When a t-HfO₂ (101) slab in vacuum (P42/nmc, 5 cation layers) (Miller indices referred to a 3.6 × 3.6 × 5.2 Å cell, under +1.5% biaxial strain, clean surfaces) is calculated with LDA on r2SCAN+rVV10 geometries (remark: not checked against measurements), the energy of the equally strained parent crystal relative to the unstrained bulk monoclinic (P21/c) phase is 137.5 meV per cation.
We ran one-shot HSE06 on r2SCAN+rVV10 orbitals and geometries on a t-Hf₀.₅Zr₀.₅O₂ (110) slab in vacuum (P42/nmc, 6 cation layers) (indexed on a 3.6 × 3.6 × 5.2 Å cell, Hf and Zr in alternate planes, at +3% biaxial strain, bare, held to its symmetry) (remark: not checked against measurements) and found that its energy of the equally strained parent crystal relative to the unstrained bulk monoclinic (P21/c) phase is 198.5 meV per cation.